At the r2SCAN meta-GGA level, Na3TbDy2O6 in C2/m shows a ΔHf of -3.05 eV per atom. According to r2SCAN meta-GGA, tetragonal In2Pt2TiHfLi2 in P-4m2 has a ΔHf of -0.79 eV per atom. According to r2SCAN+rVV10, monoclinic thallium lead uranium telluride Tl2Pb3UTe6 in C2/m has a ΔHf of -0.58 eV per atom. At the r2SCAN+U+rVV10 level, Rb3MoBr6 in P21/c shows a ΔHf of -1.56 eV per atom. According to r2SCAN meta-GGA, orthorhombic KVO9S2 in P212121 has a ΔHf of -1.86 eV per atom. According to r2SCAN+U, triclinic Ni3ZnB4O10 in P1 has a ΔHf of -2.09 eV per atom. According to r2SCAN meta-GGA, tetragonal Mg-Rh-Au compound Mg3RhAu2 in P4/mmm has a ΔHf of -0.58 eV per atom. According to r2SCAN meta-GGA, tetragonal Hf-Co-Ag compound Hf4CoAg in P4/mmm has a ΔHf of -0.17 eV per atom. According to r2SCAN meta-GGA, rhombohedral magnesium chromium sulfide MgCr4S8 in R3m has a ΔHf of -0.98 eV per atom. At the r2SCAN meta-GGA level, La3Ni2Ga4 in C2/m shows a ΔHf of -0.60 eV per atom. At the r2SCAN+rVV10 level, monoclinic actinium indium plutonium telluride AcIn2PuTe4 in P2/m shows a ΔHf of -1.07 eV per atom. According to r2SCAN meta-GGA, cubic Ni-Zn compound Ni3Zn in Pm-3m has a ΔHf of -0.10 eV per atom. According to r2SCAN+rVV10, Cs3La2ErTe6 in C2/m has a ΔHf of -1.71 eV per atom. According to r2SCAN meta-GGA, orthorhombic Fe-Co compound Fe2Co in Cmcm has a ΔHf of -0.17 eV per atom. According to r2SCAN meta-GGA, tetragonal lanthanum nickel iridium arsenide La2NiIr4As3 in P-4m2 has a ΔHf of -0.80 eV per atom. At the r2SCAN meta-GGA level, cubic zirconium zinc nitride Zr6Zn6N in Fd-3m shows a ΔHf of -0.61 eV per atom. According to r2SCAN+U+rVV10, rhombohedral cesium sodium manganese chloride Cs3NaMnCl6 in R-3c has a ΔHf of -2.11 eV per atom. At the r2SCAN meta-GGA level, Cs3Sr2F7 in I4/mmm shows a ΔHf of -3.53 eV per atom. According to r2SCAN+rVV10, monoclinic gold gallium selenide AuGaSe2 in Cc has a ΔHf of -0.41 eV per atom. At the r2SCAN meta-GGA level, tetragonal hafnium niobium germanide HfNb2Ge2 in P4/mbm shows a ΔHf of -0.62 eV per atom. According to r2SCAN+U, triclinic CrZnSF5 in P1 has a ΔHf of -2.32 eV per atom. At the r2SCAN meta-GGA level, tetragonal Y-U-Pt compound YUPt6 in P4/mmm shows a ΔHf of -0.99 eV per atom. At the r2SCAN meta-GGA level, orthorhombic Ba-Sr-Cu compound BaSr2Cu in Pnna shows a ΔHf of 0.03 eV per atom. According to r2SCAN meta-GGA, monoclinic calcium scandium sulfide Ca2Sc3S6 in C2/m has a ΔHf of -2.30 eV per atom.